We ran r2SCAN+rVV10 on wurtzite Zn0.67Mg0.33O with Sr on 4.17% of the cation sites (stress-free, one quasi-random Zn30Mg16Sr2O48 cell, single domain) and found that its e33^clamped-ion is -0.47 C m⁻², its internal-strain term of e33 is 1.98 C m⁻² and its frozen-ion elastic constant C33 is 280 GPa.